Simulation summary

| formula | space group | theory | result |
|---|---|---|---|
| Ni<sub>8</sub>GaGe<sub>2</sub> | #12 | r²SCAN | worst-axis resistivity scaling figure of merit ρ<sub>0</sub> × λ 10.7 ×10⁻¹⁶ Ω m² |
| ScZrN | #156 | r²SCAN | worst-axis resistivity scaling figure of merit ρ<sub>0</sub> × λ 39.7 ×10⁻¹⁶ Ω m²; degree of transport spin polarisation 41 % |